First-principles data

HSE06 on r²SCAN geometries predicts that an O atom (bonded to 1 In, 1 Ga and 1 Zn at 1.86 to 2.02 Å) in low-density non-crystalline InGaZnO₄ (mass density 4.75 g/cm³) (defect-free, quenched sample 7) (remark: such values missed their lab check; a learned potential made the glass) has an oxygen-17 quadrupolar coupling C_Q of 5.36 MHz.